Computed values

Calculations on an O atom (bonded to 1 In and 2 Ga; 3.07 Å from the defect) (the lower in coupling of 2 such) at an O vacancy (charge 0; the missing O was bonded to 1 Ga and 2 Zn; nearest metals Ga at 1.4 Å, Zn at 1.8 Å, Ga at 2.9 Å, Zn at 3.1 Å and Ga at 3.8 Å) in underdense amorphous InGaZnO4 of density 5.53 g/cm³ with LAK on r2SCAN geometries (remark: such values missed their lab check; a learned potential made the glass) yield a ¹⁷O quadrupole coupling constant (C_Q) of 4.75 MHz.